hexagonal SiC (P63mc), S_C at the Si-core 90° Shockley partial in the basal plane, 4H polytype, Burgers vector 1/3⟨1-100⟩, line along ⟨11-20⟩, glide plane (0001), core structure: glide set, with the double-period reconstruction, one defect per 12.3 Å of line by HSE06 on r2SCAN geometries (remark: the same calculation in r2SCAN missed its lab check in Si) => defect–dislocation binding energy at EF = EV + 0.6 eV, positive for attraction 1.28 eV, defect–dislocation binding energy at EF = EV + 2.91 eV, positive for attraction 1.59 eV
monoclinic HfO2 (P21/c), Si-on-Hf substitution paired with an interstitial N atom, charge +3, C1 symmetry, local vibrational mode: the 3rd highest of 4 by PBEsol at r2SCAN's lattice (remark: its lab check passed, but had no case like this; may lie within the host's longitudinal optical band) => harmonic frequency 831 cm^-1
gaseous Se(NEtMe)(OH)⁻, doublet, anion of: (ethylmethylamido)(hydroxo)selenium by ωB97X-D3(BJ) => Hirshfeld charge q(Se) -0.17 e, q_Hirshfeld(NEtMe) -0.41 e, Hirshfeld partial charge of the OH fragment -0.43 e, integrated spin density on the Se atom (Hirshfeld partitioning) 0.54, spin population on the NMeEt fragment from Hirshfeld analysis 0.24, Hirshfeld spin population on the hydroxo ligand 0.21
clean ruthenium (0001) surface, reaction RuO4 → RuO3* + O* at a full inhibitor layer of thiophene (bound by thiophene → C4H4S*; 2.5 per nm²), less one molecule per cell,, 1.57 nm² cell, gas at 10 Pa by transition-state theory on rev-vdW-DF2//r2SCAN+rVV10 (remark: not checked against measurements; an unconfirmed saddle; other bonds change too; with estimated vibrations) => log₁₀ of the net reaction rate per surface site (s⁻¹) at 150 °C, side reactions ignored 4.3, log₁₀ of the net reaction rate per surface site (s⁻¹) at 250 °C, side reactions ignored 4.3, log₁₀ of the net reaction rate per surface site (s⁻¹) at 350 °C, side reactions ignored 4.2
H2S adsorbed on chlorinated rutile TiO2(110) with 2.6 terminal and 2.6 bridging Cl per nm², coverage 0.87 per nm², intact by r2SCAN+rVV10 => net charge of the adsorbed species by Bader partitioning 0.10 e, vacuum energy level shift on adsorption -0.25 eV
cubic Mo (Im-3m), Si randomly substituted for Mo, 12.0 per 100 lattice sites by PBEsol => density 9.81 g cm⁻³, volume change relative to the perfect crystal with the same number of lattice sites (uncertainty at least 0.5 percentage points) -2.3 %
oxygen vacancy (V_O) close to the interface between amorphous HfO2 and amorphous In3GaZn2O8, 3.9 Å into the amorphous In3GaZn2O8 from interface 2, at a site bonded to 4 In, Fermi level at the VBM of amorphous In3GaZn2O8, against O2 molecules by HSE06 (remark: one site in one model; the defect moves or rebonds away from this site; not converged with the cell's size; a lower structure may be missing; not checked against measurements) => E^f (q = +2) -2.29 eV
scission of CH3CH2C* into CH3CHC* and H* on the (100) face of the δ phase of Ni2Si terminated by Ni (axes b < a < c) by rev-vdW-DF2 => TS C···H distance (bond cleavage) 1.78 Å, abs(ν_imag) at the TS, rigid slab 584 cm^-1, net charge on the adsorbate at the saddle point (Bader partitioning) -0.98 e, ΔE_ZPE‡ for the forward reaction -0.12 eV
second transition state in the aqueous cleavage of the Si-N bond of Si(OH)3-N(SiH3)2 (a cluster model of silicon nitride) by HF with acetic acid, 3 further explicit waters, etchant at 1 mol/L, its parts already together, associative path; at this point: 2 H transfers by B3LYP-D4/C-PCM => interatomic distance r(Si-N) for the bond to the departing group 1.869 Å, magnitude of the imaginary wavenumber 110 cm^-1
gas-phase dissociation n-C3F7I → CF3CFCF2I + F, parent molecule: heptafluoro-1-iodopropane by r2SCAN-D4//ωB97X-D3(BJ) (remark: not checked against measurements) => bond dissociation energy at 0 K 4.71 eV
gas-phase dissociation AlCl3(AsH3)⁺ (in loosely held pieces) → AlCl2(AsH3) + Cl⁺ by ωB97M-V//ωB97X-D3(BJ) (remark: not checked against measurements; DFT may falsely share the charge between the ion's pieces) => 0 K dissociation energy 8.52 eV
unsupported (011) nanosheet comprising 8 cationic layers of orthorhombic Pca21-ZrO2, polar axis c, with 2 × (O replaced by 2 F) on each face per 38 Å² cell by r2SCAN+rVV10 (remark: not checked against measurements; it may have no barrier to the lower form; only metastable) => percent change in the distance between cation planes 7 and 8 with respect to the bulk (counting from the positively polarized surface) -1.3 %
non-crystalline SiO2 with 4.1 surface OH groups per square nanometer, reaction [C4H12NSi]* + Ru(C6H6)(chd) → [C4H12NSi]Ru(C6H6)* + chd (Ru(C6H6)(chd) = (benzene)(1,3-cyclohexadiene)ruthenium) at a full inhibitor layer of bis(dimethylamino)dimethylsilane (bound by SiMe2(NMe2)2 + H* → SiC4H12N* + C2H7N; 2.1 per nm²), less one molecule per cell,, 1.45 nm² cell by r2SCAN+rVV10 (remark: a spectator ligand has slipped on or left its metal; an unconfirmed saddle; one patch of a glass that a learned potential made; the reference layer relaxed to a lower form; the slab has a lower form) => Ru–N distance of the forming or breaking bond in the activated complex 2.22 Å, reacting ruthenium–carbon distance at the transition state, shortest of 4 2.09 Å, longest reacting Ru–C bond distance in the transition-state structure, of 4 3.08 Å
La3MgBi5 (P63/mcm), r2SCAN structure by PBEsol + Boltzmann transport with a constant relaxation time (remark: the same calculation in r2SCAN missed its lab check on Hall coefficients for a constant mean free path; without dispersion, so weakly bound layers or chains may lie too far apart; a component's sign depends on the scattering that is assumed) => ordinary low-field Hall coefficient RH for B ∥ a at 295 K (negative for electrons) 1.57 ×10⁻¹⁰ m³/C, ordinary Hall resistivity per unit field ρH/B at 295 K for weak B along c (negative for electron-like conduction) 29.6 ×10⁻¹⁰ m³/C, ordinary Hall coefficient R0 in the weak-field limit at 295 K, averaged over directions (negative for electron-like carriers) 10.9 ×10⁻¹⁰ m³/C
anatase TiO2 with 1 Mg for Ti and 1 interstitial Mg in 16 formula units, lowest arrangement found, stress-free, space group Pmm2, the ideal anatase cell's axes a ≤ b by PBEsol on r2SCAN+rVV10 geometries (remark: not checked against measurements) => mean Z*aa(Mg) 2.12 e, bb component of the Born effective charge tensor averaged over Mg sites 2.11 e, mean Z*cc(Mg) 2.10 e, mean Z*aa(Ti) 6.41 e, bb component of the Born effective charge tensor averaged over Ti sites 6.24 e, mean Z*cc(Ti) 5.58 e
CH3F* → CH3* + F* on the Si-terminated Mo3Si(110) surface by harmonic transition-state theory on RPBE//rev-vdW-DF2 (remark: a structure isn't fully relaxed) => log10 kb (s⁻¹ per site, unit coverages) at 300 °C -10.6, log10 of the reactive sticking coefficient at 300 °C -10.1
amorphous InGaZnO4, In atom (bonded to 6 O; 3.53 Å from the defect) at interstitial H (charge -1; as a hydroxyl; nearest metals Ga at 2.2 Å, Ga at 2.5 Å, Ga at 2.7 Å, Zn at 2.8 Å and In at 3.0 Å) by HSE06 on r2SCAN geometries (remark: such values missed their lab check, which had only other elements; a learned potential made the glass; metals trap two of the electrons, and in HSE06 such forms are almost never as stable as charge +1; includes a lasting rearrangement of the glass) => indium-115 quadrupolar coupling C_Q -142 MHz
Si(111) with one H bonded to every outermost Si atom, etch step (*Si)GeBr3 + Br(g) → *Si• + GeBr4(g) (Br• breaking the last Ge-Si back bond, from the Ge side), 1.15 nm² cell by rev-vdW-DF2//r2SCAN+rVV10 (remark: not checked against measurements) => product desorption energy 0.39 eV
an adatom of Ti on free-standing monolayer GaSe by HSE06 (remark: the same atoms are lower as another defect; such sites, shapes and spins missed their lab check) => z(Ti) − z(outer atomic plane), charge state q = +1 1.41 Å, Bader net charge on titanium in charge state +1 1.02 e, spin magnetic moment per supercell, charge state 0 0.0 μ_B, d_min(Ti–Se) in charge state 0 2.32 Å, Bader net charge on titanium in charge state 0 1.33 e, spin magnetic moment per supercell, charge state -1 1 μ_B
bcc W(100) with a single Si adatom per supercell, 161 Å² surface cell by PBEsol with spin–orbit coupling + Boltzmann transport (remark: the same calculation in r2SCAN missed its lab check; the bare face reconstructs in this cell) => complement of the specularity parameter, 1 - p (0 for specular scattering) 0.616, surface-scattering contribution to the resistivity–thickness product per surface, thick-film limit 12.44 μΩ cm nm, diffuse-scattering cross-section of a single defect 31.0 Å², Δ(ρd) at 1 defect/nm², relative to the clean surface 6.27 μΩ cm nm
aqueous Si(OH)2F-H + OH⁻ reaction (Si-H bond broken), 3 further explicit waters, etchant at 1 mol/L, associative path by DLPNO-CCSD(T)/CBS//B3LYP-D4 plus ωB97M-V/SMD solvation (remark: this method missed its lab check) => G(reactant complex) − G(separated reactants) at 25 °C -20.2 kJ mol⁻¹, Gibbs free energy of the first transition state (Si-O bond formation) relative to the separated reactants at 25 °C 28.7 kJ mol⁻¹, free-energy difference at 25 °C (first intermediate, an adduct, minus separated reactants) -18.3 kJ mol⁻¹, G(TS2) − G(separated reactants) for the Si–H bond-breaking step at 25 °C 32.3 kJ mol⁻¹, ΔG(separated reactants → Int2) at 25 °C, with the bond cleaved and a new substituent on the central atom 10.2 kJ mol⁻¹, relative Gibbs energy of the post-reaction complex (25 °C, separated reactants as zero) -109.0 kJ mol⁻¹
α-In2Se3-like monolayer Ga2Se3, at -1% biaxial strain, in a form that is polar, but stacked as AbBaC, on the polar form's lattice by PBEsol (remark: not checked against measurements; the gap closes away from the polar form, so it's sensitive to the k-mesh) => total energy minus that of the polar structure 13.83 meV per 5-atom cell
non-crystalline Al2O3 with 7.2 surface OH groups per square nanometer, tricarbonyl(trimethylenemethane)ruthenium adsorbed on a full inhibitor layer of (dimethylamino)trimethylsilane (bound by SiMe3(NMe2) + H* → SiC3H9* + C2H7N; 2.7 per nm²), 1.11 nm² cell, gas at 10 Pa by transition-state theory on rev-vdW-DF2//r2SCAN+rVV10 (remark: not checked against measurements; one patch of a glass that a learned potential made; the slab has a lower form; with estimated vibrations) => log10 of the equilibrium fractional coverage of the molecular (non-dissociated) precursor state at 250 °C, ignoring its reactions -9.0
bare Cu(100) substrate, ordered monolayer of the carboxylic acid C9H18O2 (R-COOH → RCOO* + ½ H2, R = octyl), 4.51 molecules per nm², 2 per cell by rev-vdW-DF2 (remark: this kind of calculation missed its lab check; such changes were mostly too negative) => ΔΦ -0.99 eV